Ni3In3Ga4 in Im-3m | r²SCAN | ρ_calc 8.01 g/cm^3 | energy relative to the most stable decomposition products 78 meV atom⁻¹ | crystal binding energy relative to isolated atoms 3.47 eV per atom | total density of states (TDOS) at EF 0.24 per eV per atom
Ru2O5 in P42/mnm | r²SCAN | ρ_calc 5.32 g/cm^3 | energy relative to the most stable decomposition products 98 meV atom⁻¹ | crystal binding energy relative to isolated atoms 4.76 eV per atom
Hg2Al4GeSiAs8 in Pm | r2SCAN+rVV10 | ρ_calc 5.35 g/cm^3 | energy relative to the most stable decomposition products 37 meV atom⁻¹ | crystal binding energy relative to isolated atoms 3.41 eV per atom
Sc4SiTe3 in P2/c | r²SCAN | ρ_calc 5.02 g/cm^3 | energy relative to the most stable decomposition products 5 meV atom⁻¹ | crystal binding energy relative to isolated atoms 4.69 eV per atom | total density of states (TDOS) at EF 0.46 per eV per atom
ZrNbSi in Pnma | r²SCAN | ρ_calc 6.50 g/cm^3 | energy relative to the most stable decomposition products -51 meV atom⁻¹ | crystal binding energy relative to isolated atoms 6.41 eV per atom | total density of states (TDOS) at EF 0.56 per eV per atom
Ca2Cu9Ti8Ru4O36 in Immm | r²SCAN | ρ_calc 5.56 g/cm^3 | energy relative to the most stable decomposition products 12 meV atom⁻¹ | crystal binding energy relative to isolated atoms 5.53 eV per atom | total density of states (TDOS) at EF 0.15 per eV per atom
Ba9W7O27 in R-3m | r²SCAN | ρ_calc 8.22 g/cm^3 | total density of states (TDOS) at EF 0.055 per eV per atom
La2OsC in P4/mbm | r²SCAN | ρ_calc 7.52 g/cm^3 | energy relative to the most stable decomposition products 107 meV atom⁻¹ | crystal binding energy relative to isolated atoms 6.10 eV per atom | total density of states (TDOS) at EF 0.65 per eV per atom
Ba12Sr4Ca7BeMo8O48 in Cm | HSE | ρ_calc 5.51 g/cm^3 | energy relative to the most stable decomposition products 26 meV atom⁻¹
Pd2SbTe2 in P63/mmc | r2SCAN+rVV10 | ρ_calc 8.53 g/cm^3 | energy relative to the most stable decomposition products -6 meV atom⁻¹ | crystal binding energy relative to isolated atoms 3.70 eV per atom | total density of states (TDOS) at EF 0.42 per eV per atom
BiSbO2F2 in Pnma | r2SCAN+rVV10 | ρ_calc 7.76 g/cm^3 | energy relative to the most stable decomposition products 42 meV atom⁻¹ | crystal binding energy relative to isolated atoms 4.10 eV per atom
SnGe2O6 in P4_2/mnm | r2SCAN+rVV10 | ρ_calc 6.53 g/cm^3 | energy relative to the most stable decomposition products 35 meV atom⁻¹ | crystal binding energy relative to isolated atoms 5.04 eV per atom
BaSrLaFe2O6F in P4/nmm | r2SCAN+U | ρ_calc 5.90 g/cm^3 | energy relative to the most stable decomposition products 16 meV atom⁻¹
HfTi4Ni15 in P6_3/mmc | r²SCAN | ρ_calc 8.92 g/cm^3 | energy relative to the most stable decomposition products 10 meV atom⁻¹ | crystal binding energy relative to isolated atoms 5.21 eV per atom | total density of states (TDOS) at EF 0.24 per eV per atom
LuCu in Cmcm | r²SCAN | ρ_calc 10.03 g/cm^3 | crystal binding energy relative to isolated atoms 4.37 eV per atom | total density of states (TDOS) at EF 0.728 per eV per atom
KBiTe2 in Fd-3m | r2SCAN+rVV10 | ρ_calc 5.80 g/cm^3 | energy relative to the most stable decomposition products 19 meV atom⁻¹ | crystal binding energy relative to isolated atoms 2.83 eV per atom
Ti9C8As2 in P-3m1 | GGA-PBEsol | ρ_calc 5.10 g/cm^3 | energy relative to the most stable decomposition products 44 meV atom⁻¹ | total density of states (TDOS) at EF 0.23 per eV per atom
NiPt2 in P-3m1 | r²SCAN | ρ_calc 17.59 g/cm^3 | crystal binding energy relative to isolated atoms 5.47 eV per atom | total density of states (TDOS) at EF 0.485 per eV per atom
Rh2ZnGa in Fm-3m | r²SCAN | ρ_calc 10.61 g/cm^3 | energy relative to the most stable decomposition products -15 meV atom⁻¹ | crystal binding energy relative to isolated atoms 4.47 eV per atom | total density of states (TDOS) at EF 0.27 per eV per atom
CaY3Si4 in Pmmn | r²SCAN | ρ_calc 3.93 g/cm^3 | energy relative to the most stable decomposition products 3 meV atom⁻¹ | crystal binding energy relative to isolated atoms 4.96 eV per atom | total density of states (TDOS) at EF 0.45 per eV per atom
La2PdGe in P21/m | r²SCAN | ρ_calc 7.02 g/cm^3 | energy relative to the most stable decomposition products 47 meV atom⁻¹ | crystal binding energy relative to isolated atoms 4.85 eV per atom | total density of states (TDOS) at EF 0.37 per eV per atom
NdCoSi2 in Cmcm | r²SCAN | ρ_calc 6.29 g/cm^3 | energy relative to the most stable decomposition products -21 meV atom⁻¹ | total density of states (TDOS) at EF 0.47 per eV per atom
Sr4Mg3 in I4/mmm | r²SCAN | ρ_calc 2.51 g/cm^3 | energy relative to the most stable decomposition products 62 meV atom⁻¹ | crystal binding energy relative to isolated atoms 1.77 eV per atom | total density of states (TDOS) at EF 0.90 per eV per atom
Y2AlGeSi in Imm2 | r²SCAN | ρ_calc 4.86 g/cm^3 | energy relative to the most stable decomposition products 6 meV atom⁻¹ | crystal binding energy relative to isolated atoms 4.87 eV per atom | total density of states (TDOS) at EF 0.50 per eV per atom
KAgIn2S4 in Pma2 | r2SCAN+rVV10 | ρ_calc 3.74 g/cm^3 | energy relative to the most stable decomposition products 184 meV atom⁻¹ | crystal binding energy relative to isolated atoms 3.38 eV per atom
CaPt8Zn23 in P4/mmm | GGA-PBEsol | ρ_calc 11.42 g/cm^3 | energy relative to the most stable decomposition products 33 meV atom⁻¹ | total density of states (TDOS) at EF 0.24 per eV per atom
ScHfGe4 in C2/m | r²SCAN | ρ_calc 7.90 g/cm^3 | energy relative to the most stable decomposition products -8 meV atom⁻¹ | crystal binding energy relative to isolated atoms 4.87 eV per atom | total density of states (TDOS) at EF 0.26 per eV per atom
Li21Pd16H21 in I4/mmm | r²SCAN | ρ_calc 5.42 g/cm^3 | energy relative to the most stable decomposition products 6 meV atom⁻¹ | crystal binding energy relative to isolated atoms 2.98 eV per atom | total density of states (TDOS) at EF 0.13 per eV per atom
CsTa8Si2Te8 in P422 | r²SCAN | ρ_calc 8.18 g/cm^3 | energy relative to the most stable decomposition products -20 meV atom⁻¹ | crystal binding energy relative to isolated atoms 5.51 eV per atom | total density of states (TDOS) at EF 0.13 per eV per atom
RbBa2IO6 in R-3 | r²SCAN | ρ_calc 5.61 g/cm^3 | energy relative to the most stable decomposition products 27 meV atom⁻¹ | crystal binding energy relative to isolated atoms 4.20 eV per atom
Hf7Al3B20 in P6/mmm | r²SCAN | ρ_calc 9.02 g/cm^3 | energy relative to the most stable decomposition products 57 meV atom⁻¹ | crystal binding energy relative to isolated atoms 6.68 eV per atom | total density of states (TDOS) at EF 0.13 per eV per atom
KSc2Hf4B10O2 in P-6m2 | r²SCAN | ρ_calc 8.01 g/cm^3 | crystal binding energy relative to isolated atoms 6.72 eV per atom | total density of states (TDOS) at EF 0.193 per eV per atom